{"formula": "RhCl(CO)2* → Rh(CO)2* + Cl* on Rh(211) already carrying 3.7 × 10¹⁴ Si adatoms/cm²", "case": "1.07 nm² surface supercell", "xc": "optB88-vdW//rev-vdW-DF2", "remark": "the same calculation in rev-vdW-DF2 missed its lab check on clean surfaces' barriers; a bond is so stretched that an adsorbate may be little more than its pieces; a ligand is bound by another atom than usual; an adsorbed state may be short-lived; it may split as it lands; no saddle, as the path falls straight to the products", "energy of the proposed path's top above the adsorbed reactant [eV]": 0.01}
{"formula": "the reaction SiH2I2* → SiHI2* + H* on Si-terminated TaSi2(10-12) precovered with 3.9 N(CH3)2 per nm²", "case": "1.53 nm² cell", "xc": "r2SCAN+rVV10//rev-vdW-DF2", "remark": "the same calculation in rev-vdW-DF2 missed its lab check on clean surfaces' barriers; an adsorbed state may be short-lived; it may split as it lands; the layer rearranges into a higher form than its reference, and a lower one may exist; the barrier may be far too high, as the top wasn't joined to the reactant; no saddle, as the path falls straight to the products", "energy of the proposed path's top above the adsorbed reactant [eV]": 0.58}